First-principles data

r2SCAN+D3(BJ) run on W4S3Se5 in P3m1, trigonal, -2.4% biaxial strain in the (0001) plane finished: strain energy Es = 19.66 meV/atom, ⟨σ∥⟩ (tension positive) = -6.993 GPa
DFT (PBEsol) run on CoPdAs in F-43m, cubic finished: calculated bandgap = 0.00 eV
HSE06 hybrid DFT run on Rb2HfCl6 (rubidium hexachlorohafnate) in P-3m1, trigonal finished: calculated bandgap = 5.43 eV
HSE06 hybrid DFT run on Cs2PoI6 in I4/m, tetragonal, +1.5% biaxial strain in the (001) plane finished: calculated minimum direct band gap = 2.333 eV
r2SCAN meta-GGA run on Al2B3P4As in R3m, rhombohedral finished: electron effective mass = 0.40 m_0
HSE06 hybrid DFT run on Ag2Cu3 in C2/m, monoclinic finished: volume = 14.5 Å^3/atom
HSE12 run on Nb2Cu in I4/mcm, tetragonal finished: calculated bandgap = 0.00 eV
HSE06 hybrid DFT run on Zn4SeTe3 in P3m1, trigonal finished: calculated bandgap = 1.55 eV